Simulation summary

* Ga7AlAs8 (F-43m), Sc on Al's site, an ordered alloy: DD-RSH-CAM distance between Sc and its nearest neighbor As in the 0 charge state 2.58 Å, scandium displacement from the lattice site in the 0 charge state 0.07 Å